Simulation summary

We ran DFT (PBEsol) on fcc copper bicrystal with a Σ3 [1-10] asymmetric tilt boundary joining (33-1) and (1 1 13) planes (remark: the same calculation in r2SCAN missed its lab check) and found that its grain boundary energy is 0.594 J/m².
We ran collision-limit rate theory on ωB97M-V//ωB97X-D3(BJ) on the gas-phase ligand exchange CuI + BH3 → CuH + BH2I (remark: not checked against measurements; no saddle was found, and the real rate may be far lower; one step's saddle wasn't found in DFT) and found that its log10 of an upper bound on the rate constant in cm³ molecule⁻¹ s⁻¹ (100 °C, high-pressure limit) is -21.9, its log10 of an upper bound on the rate constant in cm³ molecule⁻¹ s⁻¹ (200 °C, high-pressure limit) is -19.2, its log10 of an upper bound on the rate constant in cm³ molecule⁻¹ s⁻¹ (300 °C, high-pressure limit) is -17.4 and its log10 of an upper bound on the rate constant in cm³ molecule⁻¹ s⁻¹ (400 °C, high-pressure limit) is -16.1.
We ran RPBE//rev-vdW-DF2 on the C49-TiSi2(021) slab (bulk axes a < c < b) with a layer of Ti adatoms on its Si-terminated surface (1.36 nm² cell) (remark: not checked against measurements; lies above a mixture of thinner and denser layers in rev-vdW-DF2; may include the slab's own magnetism; the program warned about an electronic state) and found that its mean formation energy per adsorbate (11.1 per nm², against Ti(s)) is -0.10 eV and its mean formation energy per adsorbate (12.5 per nm², against Ti(s)) is -0.05 eV.
We ran DFT (PBEsol) on an isolated 1.2 nm thick (110) slab of cobalt aluminide (Pm-3m) (6 atomic layers, with 8.9 N atoms/nm² adsorbed in an ordered layer on the top face) (remark: the adsorbed layer is unstable against desorbing as molecules) and found that its height of N above the film's highest atom is 0.90 Å, its shortest distance from adsorbed N to Co is 1.78 Å and its shortest distance from adsorbed N to Al is 1.89 Å.
We ran LAK on r2SCAN geometries on a Zn atom (neighbours O at 2.00, 2.02, 2.03, 2.10 and 2.29 Å; H at 1.79 Å; nearest metal Ga at 2.87 Å; 1.79 Å from the defect) at interstitial H (charge 0; as H on metal; nearest metals Zn at 1.8 Å, Ga at 2.8 Å, Zn at 2.9 Å, Zn at 3.0 Å and Zn at 3.2 Å) in amorphous oxide with a metal composition of In:Ga:Zn = 1:3:6 (remark: a learned potential made the glass; the structure isn't a minimum in HSE06; the isotropic part lacks core polarization; this form is never the stable one in HSE06) and found that its isotropic ⁶⁷Zn hyperfine coupling is -26.1 MHz, its principal ⁶⁷Zn hyperfine value (smallest in size) is -2.4 MHz, its principal ⁶⁷Zn hyperfine value (middle in size) is -33.9 MHz and its principal ⁶⁷Zn hyperfine value (largest in size) is -42.0 MHz.
When gaseous RuCl2(OH)⁺ (triplet, cation of: dichloro(hydroxo)ruthenium) is calculated with B2GP-PLYP-D3(BJ)//ωB97X-D3(BJ) (remark: the singlet is spin-contaminated, so the true gap is probably about twice this), the electronic energy of the singlet relative to the triplet is 0.33 eV.
We ran r2SCAN with HSE06 band edges on an As(i) center in ferroelectric lithium niobate (R3c) (in the growth that favours it most, with chemical potentials relative to the elements of 0 eV for As) (remark: a lower state may be missing; an unsure finite-size correction; the guest may have taken a host atom's site; not checked against measurements) and found that its formation energy with Fermi level at valence band top (charge +5) is -13.14 eV and its formation energy with Fermi level in mid gap is -0.57 eV.
When wurtzite AlN co-doped with Ca (12.5% of cation sites) and Ti (12.5% of cation sites) (stress-free, one quasi-random Al36Ca6Ti6N48 cell, lowest unconstrained path found for polarization reversal in 48 formula units) is calculated with HSE06 on r2SCAN+rVV10 geometries (remark: not checked against measurements), the switching barrier is 55.6 meV per formula unit.
When Nb3In (Pm-3n) (r2SCAN structure) is calculated with LAK + Boltzmann transport with a constant relaxation time (remark: the same calculation in r2SCAN missed its lab check on Hall coefficients for a constant mean free path; the lattice has imaginary phonons at 295 K in one or more functionals; the mean Hall coefficient's sign depends on the scattering that is assumed), the ordinary weak-field Hall coefficient at 295 K (negative if electron-like) is 0.992 ×10⁻¹⁰ m³/C.
When CH3C(C)OH* dissociation to CH3C(C)O* + H* at the (111) surface of iridium is calculated with harmonic transition-state theory on rev-vdW-DF2 (remark: this method missed its lab check on barriers), the log10 of the forward rate constant in s⁻¹ (200 °C) is 10.3, the log10 of the forward rate constant in s⁻¹ (300 °C) is 10.9, the log10 of the forward rate constant in s⁻¹ (400 °C) is 11.3 and the log10 of the backward rate constant in s⁻¹ (300 °C, per site at unit coverages) is 10.7.
When the band of the Si-H stretch of SiH bonded to three Si (2 modes per cell) at the reacting site after the step SiH2Cl2(g) → SiH2Cl* + Cl* (at two bonded surface atoms (bare Ge and bare Ge)) on otherwise H-terminated Si(110) (1.3 nm² cell) is calculated with DFT (PBEsol) (remark: not checked against measurements; the product may have lower forms), the infrared intensity (per cell, field normal to the surface) is 6.9 km/mol.
We ran LC-ωPBE-D3(BJ)/SMD//B3LYP-D4 on the reaction of H3PO4 with GaCl2(H2O)–AsH2 (model compound for GaAs) that cleaves the Ga–As linkage in aqueous solution (3 further explicit waters, etchant at 1 mol/L, a path on which the metal first binds the new group) (remark: this method missed its lab check; includes the metal's uptake of water; the metal may hold too few waters) and found that its Gibbs energy of the product complex relative to the separated reactants (25 °C) is -19.2 kJ/mol.
When one Ca atom on free-standing monolayer h-BN with a single B vacancy whose 3 rim atoms are replaced by O is calculated with HSE06+rVV10 on r2SCAN+rVV10 geometries (remark: not checked against measurements), the barrier to pass through the sheet from where it lands is 2.96 eV.
When CH3NH* dissociation to CH3N* + H* at the (321) surface of molybdenum is calculated with harmonic transition-state theory on r2SCAN+rVV10//rev-vdW-DF2 (remark: the same calculation in rev-vdW-DF2 missed its lab check on barriers), the log10 of the forward rate constant in s⁻¹ (200 °C) is 4.2, the log10 of the forward rate constant in s⁻¹ (300 °C) is 5.8, the log10 of the forward rate constant in s⁻¹ (400 °C) is 6.9 and the log10 of the backward rate constant in s⁻¹ (300 °C, per site at unit coverages) is -0.8.
We ran PBE0-D3(BJ) on the gas-phase reaction ScCp2(NHtBu) → ScCp2 + NHtBu (remark: not checked against measurements) and found that its bond dissociation enthalpy at 298 K is 333.5 kJ/mol and its reaction entropy at 298 K and 1 bar is 214 J/(mol K).
When a C atom (bonded to 4 Si at 1.89 to 1.94 Å; 1.9 Å from the defect's centre; 1.3 Å into the 4H-SiC from the interface at the Si face (0001) of 4H-SiC) at a Si dangling bond (backed by three C) (charge 0; spin moment 1 μB; 0.8 Å into the 4H-SiC from the interface at the Si face (0001) of 4H-SiC) in a stack of model 2 of SiO2 on polar 4H-SiC surfaces is calculated with PBEsol ΔSCF on HSE06 geometries (remark: atoms' shifts narrowly missed their lab check; one small model of the interface; the mean of any spin-split line), the core-level C 1s binding-energy shift (relative to the same atom without the defect) is 0.07 eV.